First-principles data

- gas-phase dissociation AlMe(OtBu) → Al(OtBu) + CH3: r2SCAN-D4//ωB97X-D3(BJ) (remark: not checked against measurements) BDE at 0 K 1.48 eV